With DFT (PBE), we obtain for ZrHf3O8 (C222) an effective mass of electrons of 0.62 mₑ.

Calculations on Li5GaN2Te (P4/mmm) with rSCAN (remark: doubtful) yield an effective mass of electrons of 0.25 mₑ.

With r2SCAN+D3(BJ), we obtain for B4N3P (R-3m) an effective mass of electrons of 0.70 mₑ.

With DFT (PBE), we obtain for LiAgSbNbO6 (R3) an effective mass of electrons of 0.64 mₑ.

Calculations on WMoS4 (Pmma) (at 2 gigapascals) with r2SCAN+rVV10 yield an effective mass of electrons of 0.59 mₑ.

With DFT (PBEsol), we obtain for YSc3GaN5 (Cm) an effective mass of electrons of 0.27 mₑ.

With DFT-LDA, we obtain for 33R-silicon carbide (ε_[1-100] = -2%, uniaxial) an effective mass of electrons of 0.48 mₑ. As measured, unstrained SiC (alpha, wurtzite, P63mc) has an electron mass of 0.6 m_e (300 K).

Calculations on Ga3AlP3Sb (Pmm2) with DFT (r2SCAN) (remark: doubtful) yield an effective mass of electrons of 0.19 mₑ.

With DFT (r2SCAN), we obtain for LuAl3O6 (R3) an effective mass of electrons of 0.42 mₑ.

Calculations on MgCdZn2Te4 (Pm) ((001)-plane biaxial strain: -1.5%) with DFT (PBE) yield an effective mass of electrons of 0.10 mₑ.

Calculations on cassiterite (tin dioxide) ((001)-plane biaxial strain: +1%) with LAK yield an effective mass of electrons of 0.21 mₑ. Measurements on unstrained SnO2 (P42/mnm) find an electron mass of 0.3 m_e (density-of-states).

With DFT (PBE), we obtain for Li2TiMoO6 (R3) (+3% biaxial strain in the (11-20) plane) (remark: doubtful) an effective mass of electrons of 1.93 mₑ.

With DFT (PBE), we obtain for an atomically thin sheet of In3Ga5Se8 (isotropic in-plane strain of +1%) an effective mass of electrons of 0.16 mₑ.

Calculations on PbY2Ta2O9 (I4/mmm) (at 4 GPa) with vdW-DF-cx yield an effective mass of electrons of 0.43 mₑ.

With DFT (PBEsol), we obtain for HgF2 (Fm-3m) (at 2.5 GPa) an effective mass of electrons of 0.27 mₑ.

Calculations on LaBiAl2O6 (P4/mmm) with DFT-LDA yield an effective mass of electrons of 0.42 mₑ.

With DFT (PBE), we obtain for KSn4P3O12 (R3c) (under biaxial strain of +2.4% in the (0001) plane, other dimensions fixed) (remark: doubtful: the cells may differ in a second way, such as a distortion that only some of them made, so their differences needn't come from the stated change) an effective mass of electrons of 1.39 mₑ.

With LAK, we obtain for Sr2AlSbO6 (Fm-3m) (ε_[110] = +2.25%, uniaxial) an effective mass of electrons of 0.32 mₑ.

Calculations on ScInN2 (P3m1) with PW91 yield an effective mass of electrons of 0.21 mₑ.

Calculations on ZnSiN2 (zinc silicon nitride) (P3m1) with DFT (r2SCAN) yield an effective mass of electrons of 0.24 mₑ.

Calculations on LaCo3B4O12 (R32) (+3% biaxial strain in the (0001) plane, other dimensions held) with LAK yield an effective mass of electrons of 2.08 mₑ.

Calculations on Na2Mg2CS (P4mm) ((001)-plane biaxial strain: -1.5%) with DFT (r2SCAN) yield an effective mass of electrons of 0.22 mₑ.

With PBE+D3(BJ), we obtain for I-gold(I) bromide (under biaxial strain of +3% in the (001) plane, other dimensions fixed) (remark: doubtful) an effective mass of electrons of 0.71 mₑ.

Calculations on CaMg2Sb2 (P-3m1) (-1.2% uniaxial strain along [1-100]) with DFT (PBEsol) yield an effective mass of electrons of 0.30 mₑ.

Calculations on Mg3CdSe2Te2 (Pmmm) with DFT (r2SCAN) yield an effective mass of electrons of 0.17 mₑ.

Calculations on ScAlP2 (P3m1) with DFT (PBEsol) yield an effective mass of electrons of 0.74 mₑ.

With revPBE, we obtain for In3AlO6 (R3) an effective mass of electrons of 0.20 mₑ.

With vdW-DF2, we obtain for AlB3N4 (Pmm2) (at 1.5 GPa) an effective mass of electrons of 1.00 mₑ.

With TPSS, we obtain for B5AlN6 (R3) an effective mass of electrons of 0.45 mₑ.

Calculations on PtZnO2 (P4/nmm) ((001)-plane biaxial strain: -1.5%) with rev-vdW-DF2 (remark: doubtful) yield an effective mass of electrons of 0.21 mₑ.

With WC, we obtain for Pb2Bi2O5 (P21/c) (remark: doubtful) an effective mass of electrons of 0.72 mₑ.

Calculations on SnCSi2O8 (C2) with DFT (r2SCAN) yield an effective mass of electrons of 0.65 mₑ.